{"formula": "InGaP2", "sg": "P3m1", "xc": "PBEsol on HSE06 bands with spin–orbit coupling", "300 K ab-plane hole mobility μh [cm² V⁻¹ s⁻¹]": 208.6, "hole mobility parallel to c at T = 300 K [cm² V⁻¹ s⁻¹]": 110.5, "300 K mobility of holes in the loading direction [cm² V⁻¹ s⁻¹]": 110.5, "average μh normal to the stress axis at 300 K [cm² V⁻¹ s⁻¹]": 208.6, "observed": "Ga0.5In0.5P (alloy, F-43m): hole mobility 40 cm²/(V s) (1e+18 carriers per cm³, 300 K, p-type, Zn-doped)"}
{"formula": "ScLiS2", "sg": "#166", "xc": "PBEsol on HSE06 bands with spin–orbit coupling", "300 K ab-plane hole mobility μh [cm² V⁻¹ s⁻¹]": 46.11, "hole mobility parallel to c at T = 300 K [cm² V⁻¹ s⁻¹]": 17.59, "300 K mobility of holes in the loading direction [cm² V⁻¹ s⁻¹]": 46.11, "average μh normal to the stress axis at 300 K [cm² V⁻¹ s⁻¹]": 31.85}
{"formula": "AlBAs2", "sg": "#160", "xc": "PBEsol on HSE06 bands with spin–orbit coupling", "300 K ab-plane hole mobility μh [cm² V⁻¹ s⁻¹]": 856.8, "hole mobility parallel to c at T = 300 K [cm² V⁻¹ s⁻¹]": 196.6, "⟨μh⟩ in the strained plane (300 K) [cm² V⁻¹ s⁻¹]": 856.8, "hole drift mobility perpendicular to the plane of strain (T = 300 K) [cm² V⁻¹ s⁻¹]": 196.6}
{"formula": "wurtzite InN", "sg": "P63mc", "xc": "PBEsol on HSE06 bands with spin–orbit coupling", "300 K ab-plane hole mobility μh [cm² V⁻¹ s⁻¹]": 55.61, "hole mobility parallel to c at T = 300 K [cm² V⁻¹ s⁻¹]": 41.76, "⟨μh⟩ in the strained plane (300 K) [cm² V⁻¹ s⁻¹]": 55.61, "hole drift mobility perpendicular to the plane of strain (T = 300 K) [cm² V⁻¹ s⁻¹]": 41.76, "observed": "hole mobility 30 cm²/(V s) (wurtzite, 300 K)"}
{"formula": "Al2PAs", "sg": "P-4m2", "xc": "PBEsol on HSE06 bands with spin–orbit coupling", "remark": "doubtful", "300 K ab-plane hole mobility μh [cm² V⁻¹ s⁻¹]": 156.4, "hole mobility parallel to c at T = 300 K [cm² V⁻¹ s⁻¹]": 136.1, "⟨μh⟩ in the strained plane (300 K) [cm² V⁻¹ s⁻¹]": 156.4, "hole drift mobility perpendicular to the plane of strain (T = 300 K) [cm² V⁻¹ s⁻¹]": 136.1}
{"formula": "AlN", "xc": "PBEsol on HSE06 bands with spin–orbit coupling", "300 K ab-plane hole mobility μh [cm² V⁻¹ s⁻¹]": 26.29, "hole mobility parallel to c at T = 300 K [cm² V⁻¹ s⁻¹]": 154.5, "300 K mobility of holes in the loading direction [cm² V⁻¹ s⁻¹]": 26.29, "average μh normal to the stress axis at 300 K [cm² V⁻¹ s⁻¹]": 90.40, "observed": "hole mobility 14 cm²/(V s) (wurtzite, highest value), hole mobility 14 cm²/(V s) (298 K)"}
{"formula": "w-BN", "sg": "#186", "xc": "PBEsol on HSE06 bands with spin–orbit coupling", "300 K ab-plane hole mobility μh [cm² V⁻¹ s⁻¹]": 552.8, "hole mobility parallel to c at T = 300 K [cm² V⁻¹ s⁻¹]": 366.3, "⟨μh⟩ in the strained plane (300 K) [cm² V⁻¹ s⁻¹]": 459.6, "hole drift mobility perpendicular to the plane of strain (T = 300 K) [cm² V⁻¹ s⁻¹]": 552.8, "observed": "BN (cubic, F-43m): hole mobility 500 cm²/(V s) (300 K), hole mobility 500 cm²/(V s) (300 K, p-type, acceptor concentration 5e18 cm-3)"}